Calculated properties

| formula | space group | system | functional | remark | result |
|---|---|---|---|---|---|
| hexagonal La2O3 | - | complex of a Ge substitutional on La and an O-site vacancy, charge 0, spin 1/2, on the O site with 4 La at a mean 2.39 Å, about Cs symmetry, nucleus: Ge with 2 O at 1.91 Å, part of the defect and with the most spin | PBEsol on HSE06 geometries | this charge is never the stable one; the isotropic part lacks core polarization | isotropic ⁷³Ge hyperfine coupling a -10.1 MHz; axial ⁷³Ge hyperfine coupling b (A∥ = a + 2b) -21.5 MHz |
| 3R-MoS2 | R3m, No. 160 | interstitial Ag, best-case growth conditions for incorporation, μ_Ag = 0 eV with the elemental standard state as zero | r2SCAN+rVV10 with HSE06 band edges | a lower state may be missing; not checked against measurements | formation energy with Fermi level at valence band top (charge +1) 1.06 eV; formation energy with Fermi level in mid gap 1.77 eV |
| Mg+Si co-substituted Al0.75Sc0.25N in the zinc blende structure (cation site fractions: Mg 2.08%, Si 2.08%) | - | fully relaxed Al34Sc12SiMgN48 supercell, one special quasi-random structure | r2SCAN+rVV10 | not checked against measurements | lattice constant a 4.492 Å |
| α-quartz SiO2 | P3221 | Zr on Si's site next to interstitial F, charge 0, spin 1/2, about C1 symmetry, nucleus: F with 1 O at 2.05 Å, 1 Zr at 2.07 Å and 1 Si at 2.34 Å, part of the defect, 2.05 Å from the atom with the most spin | HSE | in a test radical the isotropic part was over 25% off the all-electron value | principal ¹⁹F hyperfine value (smallest in size) -140 MHz; principal ¹⁹F hyperfine value (middle in size) -145 MHz; principal ¹⁹F hyperfine value (largest in size) 1172 MHz; core-polarization part of the isotropic ¹⁹F hyperfine coupling -315 MHz |
| atomic O on the N-terminated ε-TaN(10-11) surface | - | least tightly bound of 8 adsorbed O per cell (9.5 per nm²), on its energetically most favorable site, with the others kept on the surface | rev-vdW-DF2 | the layer reconstructs the surface, and other reconstructions may be lower; metastable, as a structure with a displaced host atom lies lower | vibrational frequency of O in the fixed host (lowest of three modes) 296 cm⁻¹; vibrational frequency of O in the fixed host (middle of three modes) 493 cm⁻¹; vibrational frequency of O in the fixed host (highest of three modes) 634 cm⁻¹ |
| Ru(acac)3* → Ru(CH3C(O)CHC(CH2)O)(acac)2* + H* step on ruthenium (10-15) bearing 5.9 adsorbed Si atoms per nm² | - | 1.69 nm² cell, acac: acetylacetonate | harmonic transition-state theory on r2SCAN+rVV10//rev-vdW-DF2 | the same calculation in rev-vdW-DF2 missed its lab check on clean surfaces' barriers; may be too fast, as any rise to the separated fragments isn't counted | log10 of the forward rate constant in s⁻¹ (200 °C) 11.8; log10 of the forward rate constant in s⁻¹ (300 °C) 12.1; log10 of the forward rate constant in s⁻¹ (400 °C) 12.4; log10 of the reaction probability per collision from the gas (300 °C) 0.0 |
| perovskite CaTiO3 with 1 Bi and 1 Li both substituting for Ca per 8 formula units | - | stress-free Pm cell, most stable ordering found, pseudocubic frame with a ≤ b ≤ c, single-domain state at 0 K, strain held fixed | r2SCAN+rVV10 with PBEsol's Born charges and ε∞ | this method missed its lab check; the perovskite cell's tilts and polarity may come from its cation order; the cell is polar, so this may be a frozen ferroelectric's response; r2SCAN+rVV10 overestimates undoped CaTiO3's permittivity | lowest principal static permittivity 52.7; middle principal static permittivity 142; highest principal static permittivity 180 |
| aniline adsorbed on GaN(0001), with H on three in four of the top Ga atoms | - | coverage 0.95 per nm², intact | r2SCAN+rVV10 | the slab has an unscreened polarization field; a bond of the surface opens | net Bader charge on the adsorbate 0.14 e; vacuum level shift on adsorption -1.26 eV |
| InGaZnO4 quenched into the amorphous state at 270 K ps⁻¹ | - | In atom (with a share of the trapped electrons; neighbours O at 2.09, 2.16, 2.23 and 2.49 Å; nearest metal In at 2.75 Å; 3.03 Å from the defect) at interstitial H (charge -1; as a hydroxyl; nearest metals Zn at 2.3 Å, Zn at 2.4 Å, In at 3.0 Å, Ga at 3.0 Å and In at 3.0 Å) | LAK on r2SCAN geometries | such values missed their lab check, which had only other elements; a learned potential made the glass; metals trap two of the electrons, and in HSE06 such forms are almost never as stable as charge +1 | quadrupole coupling C_Q of ¹¹⁵In -280 MHz; field-gradient asymmetry η 0.22 |
| first transition state in the aqueous cleavage of the Ge-Ge bond of Ge(GeH3)(OH)2-GeH3 (a cluster model of germanium) by HF2⁻ | - | 1 further explicit water, etchant at 1 mol/L, associative path; at this point: Ge-F forms | B3LYP-D4/C-PCM | - | Ge-Ge distance (bond to the leaving group) 2.442 Å; magnitude of the imaginary frequency 73 cm-1; Ge-F distance (forming bond) 2.791 Å; angle between the forming bond and the bond to the leaving group 81 degrees |
| indium arsenide InAs | F-43m, No. 216 | pure shear stress on the (001) plane in the [100] direction | r²SCAN | - | volume change (at 21% shear strain) -0.2 %; volume change (at 24.5% shear strain) -0.4 %; volume change (at 28% shear strain) -0.9 %; volume change (at 29.8% shear strain) -1.3 %; volume change (at 30.6% shear strain) -1.6 % |
| vanadium nitride V2N | P-31m, No. 162 | Ti substitutional on vanadium | optB86b-vdW on r2SCAN geometries | not checked against measurements | solution energy (against bulk Ti and bulk V) -0.56 eV |
| reaction 11/8 Mo5Si3(s) + MoOCl4(g) → 21/8 Mo3Si(s) + 1/2 SiO2(s) + SiCl4(g) | - | - | rev-vdW-DF2 | this method missed its lab check, putting depositions too far uphill | electronic reaction energy -3.15 eV; reaction free energy with each gas at 1 bar (200 °C) -2.91 eV; reaction free energy with each gas at 1 bar (300 °C) -2.87 eV; reaction free energy with each gas at 1 bar (400 °C) -2.82 eV |
| β-Si3N4(0001) (NH2: 6.0 nm⁻², NH: 6.0 nm⁻²) | - | etch step (*N)TiF3 + HCl(g) → *NH + TiClF3(g) (HCl breaking the last Ti-N back bond; once the site has reacted with 2 HF; Ti in place of the reacting Si atom; the site also has a dative bond to *NH; the site also has a dative bond to *NH2), lateral cell size: 1.50 nm² | r2SCAN+rVV10 | the reference surface relaxed to a lower form; so low a frequency is only rough | lower bound on the transition state's imaginary frequency 138 cm-1 |
| w-AlN | - | complex of a Ti substitutional on Al and an Y substitutional on Al, charge -1, spin 1, about Cs symmetry, nucleus: Ti with 5 N at 2.04 to 2.69 Å, part of the defect and with the most spin | HSE | transition-metal guests' couplings missed their lab check; much of the isotropic part may be the PAW potential's error; the orbital term is left out, and may be large | isotropic ⁴⁷Ti hyperfine coupling a 30.2 MHz |
| hydroxylated monoclinic HfO2(001), with 7.6 bridging OH per nm², then modified (OH replaced by Br: 5.7 per nm²) | - | recoil ejection of HfBr from the surface, kick along the outward normal to the group HfBr as a whole with ligands that it shared with its neighbours, which has 4 Hf-O, 1 Hf-Br and 1 Br-Hf bonds to the surface and whose Hf lies 2.67 Å below the highest atom, 1.06 nm² cell at 0 K, one trajectory after a recoil of 15.82 eV, the departing fragment being the kicked atoms with any ligands that hung on them, less any that have broken away | r2SCAN molecular dynamics | may be off, as the trajectory didn't conserve energy well | rise of the departing fragment (at 16.3 fs) 0.55 Å; rise of the departing fragment (at 31.3 fs) 1.00 Å; rise of the departing fragment (at 50.8 fs) 1.52 Å; rise of the departing fragment (at 71.8 fs) 2.00 Å; rise of the departing fragment (at 98.8 fs) 2.52 Å; rise of the departing fragment (at 128.8 fs) 3.00 Å |